Calculated properties

Crystal & System & Theory & Remark & a_iso(⁸⁷Sr) [MHz] & ⁸⁷Sr anisotropic hyperfine coupling b (A∥ = a + 2b) [MHz] \\
\hline
tetragonal strontium titanate & complex of a H interstitial and Mg replacing Ti, charge 0, spin 1/2, about C1 symmetry, nucleus: Sr with 12 O at 2.61 to 2.92 Å, 2.81 Å from the atom with the most spin & hybrid DFT (HSE06) & this charge is never the stable one; some of the distortion may be the host's own; the isotropic part lacks core polarization & 3.32 & -0.27 \\